Calculations on F on O's site next to a vacancy of Si in α-quartz SiO2 (space group P3221) (charge -3) with DFT-r2SCAN (remark: such values missed their lab check; an unsure alignment) yield an initial-state O 1s binding-energy shift from the perfect crystal (one atom 3.0 Å from the defect's centre, the higher in value of 2 sorts there) of -2.09 eV, an initial-state O 1s binding-energy shift from the perfect crystal (one atom 4.2 Å from the defect's centre) of -2.73 eV, an initial-state O 1s binding-energy shift from the perfect crystal (one atom 4.4 Å from the defect's centre) of -5.29 eV, an initial-state O 1s binding-energy shift from the perfect crystal (one atom 4.6 Å from the defect's centre) of -2.49 eV, an initial-state O 1s binding-energy shift from the perfect crystal (one atom 4.8 Å from the defect's centre) of -2.33 eV and an initial-state O 1s binding-energy shift from the perfect crystal (one atom 6.0 Å from the defect's centre) of -3.04 eV.
Calculations on a Bi dopant on a Zr site (Bi$_{Zr}$) in monoclinic zirconia (space group No. 14) (in the q = -1 charge state) with DFT-r2SCAN (remark: such values missed their lab check) yield an initial-state O 1s binding-energy shift from the perfect crystal (one atom 2.2 Å from the defect's centre, the lower in value of 2 sorts there) of -0.27 eV, an initial-state O 1s binding-energy shift from the perfect crystal (one atom 2.2 Å from the defect's centre, the higher in value of 2 sorts there) of -0.14 eV, an initial-state O 1s binding-energy shift from the perfect crystal (one atom 2.3 Å from the defect's centre) of -0.18 eV, an initial-state O 1s binding-energy shift from the perfect crystal (mean over 2 atoms 2.4 Å from the defect's centre, the lower in value of 2 sorts there) of -0.35 eV, an initial-state O 1s binding-energy shift from the perfect crystal (one atom 2.4 Å from the defect's centre, the higher in value of 2 sorts there) of -0.21 eV and an initial-state O 1s binding-energy shift from the perfect crystal (one atom 2.5 Å from the defect's centre) of -0.43 eV.
Calculations on a vacancy of O next to interstitial H in monoclinic HfO2 (space group P21/c) (charge -1, on the O site with 4 Hf at 2.14 to 2.25 Å) with DFT-r2SCAN (remark: such values missed their lab check) yield an initial-state O 1s binding-energy shift from the perfect crystal (one atom 3.1 Å from the defect's centre, the higher in value of 2 sorts there) of -0.05 eV, an initial-state O 1s binding-energy shift from the perfect crystal (mean over 2 atoms 3.3 Å from the defect's centre) of -0.12 eV and an initial-state O 1s binding-energy shift from the perfect crystal (mean over 2 atoms 4.0 Å from the defect's centre) of -0.32 eV.
Calculations on an O–O defect pair (O$_{i}$–O$_{i}$) in HfZrO$_{4}$ (HZO) (space group No. 7) (0 charge state, polar o-phase, Hf and Zr ordered on alternate (001) planes, O site with O–Zr = 2.04–2.16 Å (×2) and O–Hf = 2.13 Å (×1)) with DFT-r2SCAN (remark: such values missed their lab check) yield an initial-state O 1s binding-energy shift from the perfect crystal (one atom 4.7 Å from the defect's centre) of 0.17 eV and an initial-state O 1s binding-energy shift from the perfect crystal (one atom 5.7 Å from the defect's centre) of 0.18 eV.